Calculations on Sn₃AuSb (#14) with r2SCAN+rVV10 yield a mean density of states in a window of roughly ±0.4 eV centred on E_F of 0.375 states/eV per atom.
Calculations on the (110) surface of Li2SiO3 (Cmc21) (9.3 Å film) with HSE06@PBE yield a valence band maximum below the vacuum level of 7.0 eV.
With HSE12+SOC, we obtain for the Ga₂PSb(112̄0) surface (#156) (8.1 Å film) a computed smallest direct gap of 1.970 eV.
Calculations on the Ni₃Ta(0001) surface (#194) (8.5 Å film) with r²SCAN yield a vacuum work function of 5.0 eV.
Calculations on ZrTi3B2 (Cm) with mBEEF yield a mean density of states in a window of roughly ±0.4 eV centred on E_F of 0.771 states/eV per atom and an energy relative to the composition-weighted average of Zr₂B and Ti₂B in their C2/m forms of 42.01 meV atom⁻¹.
With SevenNet-0 (machine-learned potential), we obtain for Pd substituting for Cu in Ag2CuAl2 (R3m) (1 in 7) a substitutional energy of -1.1 eV.
Calculations on NbTaFeS₆ (#1) with MS2 yield a computed energy gap of 1.3 eV.
Calculations on Ti4PdZn (P4/mmm) with r2SCAN+D3(BJ) yield a mean density of states in a window of roughly ±0.4 eV centred on E_F of 0.664 states/eV per atom.
Calculations on a thin film exposing the (110) face of Fe₅O₈ (about 10 Å thick, with Se for the outermost O) with r²SCAN yield a magnetic moment per atom of 1.5 Bohr magnetons per atom.
With GGA-PBEsol, we obtain for a neutral Ag vacancy (site 2 of 5) in Ag5Al7 (Pm) (24-atom cell, Al-rich) a ΔE_f of 0.6 eV.
With WC, we obtain for a Br_S center in Zn₂CdSTe₂ (#44) (1 in 5) (remark: doubtful: it includes the strain energy of another functional's geometry) a substitutional energy of 1.1 eV.
Calculations on In4Hf3O12 (P1) with r²SCAN yield a median of the energy distribution of optical transitions of 9.050 eV.
With HSE06, we obtain for the (11-20) surface of RuTlF6 (R-3m) (11.6 Å film) a computed energy gap of 3.0 eV.
With HSE06, we obtain for the Pd₂Mg₄Ca(001) surface (#136) (11.0 Å film) (remark: doubtful: it includes the strain energy of another functional's geometry) a γ_surf of 0.9 J/m^2.
Calculations on BiSbIn6S12 (Pm) with r²SCAN yield an average nearest-neighbor distance around Bi (CN = 7) of 2.911 Å and an average nearest-neighbor distance around Sb (CN = 7) of 2.888 Å.
With HSE06, we obtain for a Sn_Bi center in BiTlLiCs (#160) (1 in 8) (remark: doubtful: it includes the strain energy of another functional's geometry) a substitutional energy of 1.0 eV.
With r²SCAN, we obtain for the (001) surface of Ca3VN3 (Cmcm) (5.0 Å film) a γ_surf of 0.9 J/m^2.
With r2SCAN+D3(BJ), we obtain for a freestanding sheet of NiPdTaTe₃ (#11) (2 layers) a cleavage energy of 0.5 J/m^2.
With r2SCAN+rVV10, we obtain for the Fe₃As(0001) surface (#194) (8.4 Å film) a mean density of states in a window of roughly ±0.2 eV centred on E_F of 0.706 states/eV per atom, a spin polarization near the Fermi level of -34.47 % and a maximum spin magnetic moment on a single atom of 2.971 μB.
With r²SCAN, we obtain for Ga₄As₃N (#221) an atomic volume of 17 A^3/atom.
With WC, we obtain for a Cd_Ga center (4-fold site) in Ga₂Ca₂O₅ (#46) (25% Cd) (remark: doubtful: the moment doesn't fit the electron count, so bands are partly filled on this k-mesh) a computed widest gap in the density of states around E_F of 2.386 eV and a computed energy of the lowest unoccupied state relative to the highest occupied state of 0.000 eV.
With LDA, we obtain for In substituting for Mg in MgGa2 (I4/mmm) (1 in 9) a mean density of states in a window of roughly ±0.4 eV centred on E_F of 0.402 states/eV per atom.
With r2SCAN+SOC, we obtain for the AgZrHf(110) surface (#123) (4.5 Å film) a vacuum work function of 3.9 eV.
With GGA-PBEsol, we obtain for the (010) surface of PdAu3In (Cmcm) (10.7 Å film) a mean density of states in a window of roughly ±0.2 eV centred on E_F of 0.412 states/eV per atom.
Calculations on the SnGa₃Pd(010) surface (#11) (3.9 Å film) with r²SCAN yield a mean density of states in a window of roughly ±0.2 eV centred on E_F of 0.333 states/eV per atom.
Calculations on the (101) surface of Zr2Ge (I4/mcm) (8.3 Å film) with GGA-PBEsol yield a vacuum work function of 3.5 eV.
Calculations on the MoTa₃(100) surface (#51) (4.6 Å film) with r²SCAN yield a vacuum work function of 4.6 eV.
With MS0, we obtain for W substituting for Zr in HfZrNi2Ge4 (P4mm) (1 in 4) a mean density of states in a window of roughly ±0.4 eV centred on E_F of 0.614 states/eV per atom.
Calculations on TiTl₂Cl₂Br₄ (#12) with r2SCAN+rVV10+SOC (remark: doubtful) yield a hole eff. mass (directional harmonic avg.) of 1.745 mₑ.
Calculations on ZnCP₂ (#122) with PET-OMAD-S (machine-learned potential) yield a compression modulus of 34 GPa.
Calculations on a V_Hf[0] center in HfS₂ (#227) (24-atom cell, S-rich) with SevenNet-l3i5 (machine-learned potential) (remark: doubtful: the cell, or its vacuum, may be too small for this result) yield a ΔE_f of 2.6 eV.
With LDA, we obtain for the Al₃Ga₂Mg₂(110) surface (#12) (11.2 Å film) (remark: doubtful: it includes the strain energy of another functional's geometry) a γ_surf of 1.0 J/m^2.